DFT-r2SCAN run on rhombohedral BeCd3S2Se2 (R3m, #160), +1% (10-10) biaxial strain (remark: without LO-TO splitting) finished: highest phonon wavenumber at q = 0 (without LO–TO splitting) = 584 cm^-1
vdW-DF3-opt1 run on ReSSe (F-43m) finished: average electron effective mass = 0.42 m_e
DFT (LDA) run on cubic LiZrRuBi (F-43m, #216) finished: volume = 17 A^3/atom
DFT-HSE06 run on cubic ZrCo3B (Pm-3m, #221) (remark: without LO-TO splitting) finished: highest phonon wavenumber at q = 0 (without LO–TO splitting) = 673 cm^-1
DFT-PBEsol run on TaRh2B4 (Immm), +0.75% uniaxial strain along [001] finished: lowest zone-centre optic mode frequency (negative when imaginary) = 117.1 cm^-1
DFT-PBEsol run on rhombohedral Sn7S2SeTe4 (R3m, #160) finished: formation energy from the elements = -0.4 eV atom⁻¹
DFT-r2SCAN run on trigonal CdPbSeTe (P3m1, #156) finished: formation energy from the elements = -0.5 eV atom⁻¹
DFT-HSE06 run on orthorhombic Cu2In (Cmcm, #63), +0.5% (001) biaxial strain (remark: without LO-TO splitting) finished: highest phonon wavenumber at q = 0 (without LO–TO splitting) = 204 cm^-1